crystal; space group; system; functional; remark; result
TaNiB2; Pnma, no. 62; Al in dilute solid solution; DFT (r2SCAN); "it replaces Ta; with a chemical potential of -1.97 eV for the replaced atom"; dissolution energy from the elemental solute 0.49 eV
θ-TaN; P-6m2; dilute Co solute; DFT (r2SCAN); "it replaces Ta; with a chemical potential of -1.59 eV for the replaced atom"; dissolution energy from the elemental solute 2.01 eV
C54 TiSi2; -; Ga in dilute solid solution; DFT (r2SCAN); "it replaces Si; with a chemical potential of 0.0 eV for the replaced atom"; dissolution energy from the elemental solute 0.49 eV
Al8C3N4; R-3m, no. 166; dilute O(N); DFT (r2SCAN); with a chemical potential of -3.26 eV for the replaced atom; dissolution energy from the elemental solute -5.46 eV
delta-AuSn; -; La in dilute solid solution; DFT (r2SCAN); "it replaces Sn; with a chemical potential of -0.26 eV for the replaced atom"; dissolution energy from the elemental solute -1.76 eV
La5Ru3Al2; I213; dilute Sn solute; DFT (r2SCAN); "it replaces Al; with a chemical potential of -1.09 eV for the replaced atom"; dissolution energy from the elemental solute -1.50 eV
eta-AuSn4; Ccce, no. 68; P in dilute solid solution; DFT (r2SCAN); "it replaces Sn; with a chemical potential of 0.0 eV for the replaced atom"; dissolution energy from the elemental solute 0.58 eV
Nb; Im-3m; dilute In solute; DFT (r2SCAN); it replaces Nb; "dissolution energy from the elemental solute -0.36 eV; solution enthalpy at the solid solubility limit -0.02 eV; volume change 2.9 Å³ per solute atom; strongest impurity–vacancy binding energy (vacancy on a neighbouring site) 0.39 eV"